DFT results

vanadium on Mo's site in free-standing monolayer 2H-MoS2 was studied in r²SCAN+rVV10 (remark: not checked against measurements), where its neutral-defect formation energy versus bcc V and bcc Mo equals 0.21 eV.